Crystal; Space group; Case; Functional; Result
Al7P2As5; Imm2; Sb-for-As substitution (SbAs) (site 3 of 3), 1/10 substitution; DFT (r2SCAN); substitution energy 1.01 eV
Pb3Sn2S2Te3; Cm; -; DFT (PBEsol); shortest distance between two atoms 2.902 Å
ordered MgAl0.5Ga1.5O4; R-3m; -; DFT (PBEsol); mean electron effective mass 0.30 m_e
ordered AgGa0.5Al0.5O2; I-4; Si-for-Ga substitution (SiGa), 1/4 substitution; DFT (r2SCAN); substitution energy -2.71 eV